Calculated properties

the gas-phase reaction WOF → WO + F / optB88-vdW//PBE0-D3(BJ) (remark: spin-orbit coupling is treated only roughly; a ground state's spin is unsure) / ΔH_298K of reaction: 586.3 kJ mol⁻¹
SnS-type GeS monolayer, at +2% strain along the armchair axis with the other axis held, uniform polarization reversal at fixed lattice / r²SCAN+rVV10 (remark: not checked against measurements) / polarization switching barrier: 669.78 meV per 4-atom cell
zinc blende silicon carbide, substitutional hydrogen impurity at the carbon site (HC) / r²SCAN with HSE06 band edges (remark: an unsure finite-size correction) / zero-phonon energy for electron capture at a centre of charge +3: 1.28 eV / relaxation energy E_rel (electron capture, initial charge +3): 0.59 eV / average vibrational quantum for electron capture by a centre of charge +3: 49 meV / lower limit on the Huang–Rhys factor for electron capture by a center of charge +3: 11.9 / classical NMP barrier (e⁻ capture, initial charge state +3): 0.20 eV / PL band width W(300 K) for electron capture by the +3 state: 0.47 eV
(101) face of alpha-cristobalite SiO2 carrying 4.9 hydroxyls per square nanometre as single silanols, Hf atom (in C9H24HfN3; bonded to 3 N, and to 2 O of the surface) of the adsorbed product of the step O-H* + Hf(NEtMe)4 → O-Hf(NEtMe)3* + HNEtMe, surface concentration Γ = 0.61 nm⁻² / r²SCAN on r²SCAN+rVV10 geometries (remark: the product may have lower forms) / ground-state q_Bader(Hf): 2.43 e / Bader charge on Hf in the core-hole state, including the charge of the hole: 2.46 e / increase in the adsorbate's Bader electron population with the core hole (an overestimate of the charge transfer): 0.21
gas-phase DEA reaction FeI3 + e⁻ → FeI2⁻ + I / PBE0-D3(BJ)//ωB97X-D3(BJ) (remark: not checked against measurements) / 0 K thermochemical limit for the reaction: -0.88 eV
the reaction CH3CH2CH3* → CH3CH2CH2* + H* on Si-terminated C49-TiSi2(021) (axes a < c < b) / RPBE//rev-vdW-DF2 / ETS relative to the gas-phase reactant: 1.90 eV
pair of neutral Y and Pt atoms in vacuum, most stable electronic state found, E = 0 for the dissociated atoms / scalar-relativistic ωB97M-V (remark: not checked against measurements) / interaction energy at a separation of 0.8 Å: 651.3 eV / interaction energy at a separation of 0.9 Å: 391.7 eV / interaction energy at a separation of 1 Å: 237.9 eV
tetragonal (P42/nmc) Hf0.5Zr0.5O2 with In on 12.5% of the cation sites and compensating vacancies on 3.12% of the O sites, stress-free, one quasi-random Hf14Zr14In4O62 cell / r²SCAN+rVV10 (remark: not checked against measurements; the cell is held, and may deform if free) / tr(ε∞)/3: 4.86
gaseous ScI / r²SCAN-D4//PBE0-D3(BJ) (remark: a ground state's spin is unsure) / energy of the triplet relative to the singlet: -10.9 kJ mol⁻¹
tetragonal (P42/nmc) ZrO2 with Y on 12.5% of the cation sites and compensating vacancies on 3.12% of the O sites, with the dopants filling adjacent cation planes in turn, normal to the polar phase's b axis, stress-free, Zr28Y4O62 cell / r2SCAN / shortest edge length of the pseudo-cubic unit cell: 5.141 Å / intermediate pseudocubic lattice constant: 5.145 Å / length of the longest pseudocubic cell edge: 5.184 Å
CH2CH2OH/Ni(111) / RPBE//rev-vdW-DF2 (remark: the same calculation in rev-vdW-DF2 missed its lab check) / formation energy E_f with respect to gaseous CH4, H2O and H2: 2.86 eV
amorphous oxide with a metal composition of In:Ga:Zn = 5:1:6, In atom (neighbours O at 2.07, 2.09, 2.11, 2.17 and 2.17 Å; nearest metal Zn at 3.08 Å; 2.55 Å from the defect) at interstitial H (charge 0; as H on metal; nearest metals Zn at 1.7 Å, Zn at 2.0 Å, Zn at 2.5 Å, In at 2.6 Å and Zn at 3.0 Å) / LAK on r²SCAN geometries (remark: a learned potential made the glass; the structure isn't a minimum in HSE06; the isotropic part lacks core polarization; this form is never the stable one in HSE06) / isotropic hyperfine constant A_iso of ¹¹⁵In: -50.0 MHz / ¹¹⁵In A-tensor principal value (smallest by absolute value): -48.7 MHz / ¹¹⁵In HFCC (intermediate-magnitude principal component): -48.9 MHz / principal value of A(¹¹⁵In) with the largest magnitude: -52.4 MHz
gas-phase reaction BMe3(OH2) → BMe3 + H2O / CCSD(T)//PBE0-D3(BJ) / BDE at 298 K: 8.8 kJ mol⁻¹
tetragonal Hf0.25Zr0.75O2 (P42/nmc) whose O sites are 1.56% vacant, uncompensated, 0 GPa, Zr24Hf8O63 quasirandom supercell, single configuration / PBEsol (remark: the same calculation in r2SCAN+rVV10 missed its lab check) / mean static dielectric constant at fixed strain: 57.8 / lowest eigenvalue of the clamped static dielectric tensor: 19.4 / intermediate principal component of the static permittivity tensor (clamped): 74.2 / largest principal static dielectric constant at fixed strain: 79.9
clean Mo(110), C atom (in C3H7Si; bonded to 2 H and 2 C) of reacted Si(nPr)Cl3 (split into C3H7Si (on Mo) and 3 × Cl (on Mo)), surface concentration Γ = 0.89 nm⁻² / r²SCAN+rVV10 (remark: other products may be lower) / bonded C–H distance: 1.10 Å / min. C-C bond distance: 1.52 Å / largest bond length d(C–C): 1.53 Å / height relative to the topmost heavy atom of the surface before adsorption: 4.2 Å
TS3 of the aqueous Si(NH2)2(OH)-NH2 + H2O reaction assisted by H3PO4 (Si–N cleavage, cluster model of SiN_x), 3 further explicit waters, etchant at 1 mol/L, associative path; at this point: Si-N breaks / ωB97M-V/SMD//B3LYP-D4 / Si–N(leaving group) Wiberg bond index: 0.17 / IAO atomic charge at the Si centre: 1.83 e / intrinsic atomic orbital (IAO) charge of the departing nitrogen: -0.83 e
bare RuAl(110) surface, Mo atom (in Cl4Mo; bonded to 4 Cl, and to 2 Ru and Al of the surface) of reacted MoCl5 (split into Cl4Mo (on Al and Ru) and Cl (on Al and Ru)), surface concentration Γ = 1.00 nm⁻² / PBEsol ΔSCF on r²SCAN+rVV10 geometries (remark: not checked against measurements; other products may be lower; about the mean of a spin-split line; less sure for a transition metal in a compound) / Mo 3d5/2 core-level shift vs. Mo bonded to 6 C in gaseous molybdenum hexacarbonyl (adsorbate-free surface work function added): -1.69 eV
a single Ir adatom on Ir(111) with Zr in a quarter of its top layer / transition-state theory on r²SCAN+rVV10 (remark: not checked against measurements; functionals disagree on its spin; the added element's arrangement is assumed) / jump rate per path along the easiest diffusion direction at 25 °C: 0.020 s⁻¹ / jump rate per path along the easiest diffusion direction at 100 °C: 12 s⁻¹ / jump rate per path along the easiest diffusion direction at 250 °C: 19000 s⁻¹ / jump rate per path along the easiest diffusion direction at 400 °C: 1.1e+06 s⁻¹
orthorhombic Ba2Cu3P4 (space group Ibam, no. 72), after r2SCAN structural relaxation, unit cell with c < a < b / r²SCAN with spin–orbit coupling / ballistic conductance per unit area across the (001) plane: 0.251 ×10¹⁵ S/m² / ballistic conductance per unit area across the (100) plane: 0.275 ×10¹⁵ S/m² / ballistic conductance per unit area across the (010) plane: 0.216 ×10¹⁵ S/m² / ballistic conductance per unit area across the (110) plane: 0.266 ×10¹⁵ S/m² / ballistic conductance per unit area across the (101) plane: 0.276 ×10¹⁵ S/m² / ballistic conductance per unit area across the (011) plane: 0.238 ×10¹⁵ S/m²
wurtzite AlN alloyed with Ca and Sn at 16.7% and 16.7% of the cation sites, respectively, 0 GPa, Al32Ca8Sn8N48 quasirandom supercell, single configuration / r2SCAN / stiffened longitudinal acoustic velocity along c: 8.42 km/s
V on Cu(100) in pseudomorphic registry / PBEsol (remark: the same calculation in r2SCAN+rVV10 missed its lab check on wetting; the program warned about an electronic state) / Eb(1 ML) = (E_slab + N E_atom − EML/slab)/N: 5.25 eV
cubic rhodium (space group Fm-3m, no. 225), A-type step on the (111) surface, unreconstructed monolayer-high step modeled by a (335) vicinal slab with 8.5 Å terraces, site-averaged over Rh having 9 neighbors within a radius of 3.20 Å / PBEsol / displacement Δz from the ideal bulk site along the outward normal of the vicinal surface: -0.06 Å / average change from bulk in the lengths of bonds to neighboring atoms: -0.9 % / εd − EF (occupied states only): -2.62 eV
gas-phase reaction CH2CHCHCH2 → CH2CHCCH + H2 / ωB97M-V//PBE0-D3(BJ) (remark: not checked against measurements) / ΔH_298K of reaction: 185.2 kJ mol⁻¹
diffusion of the interstitial H in bulk θ-CuAl2 / r2SCAN (remark: not checked against measurements) / migration energy: 0.09 eV